Simulation summary

- amorphous-phase InGaZnO4, O atom (bonded to 2 In, 1 Ga and 1 Zn; 2.45 Å from the defect) at an O vacancy holding one H (charge -1; as H on metal; the missing O was bonded to 3 In; nearest metals In at 1.9 Å, In at 2.0 Å, In at 2.2 Å, Zn at 3.0 Å and In at 3.1 Å): r²SCAN (remark: such values missed their lab check; a learned potential made the glass; it may ionize in a larger cell; metals trap two of the electrons, and in HSE06 such forms are almost never as stable as charge +1) quadrupole coupling C_Q of ¹⁷O 1.65 MHz, field-gradient asymmetry η 0.27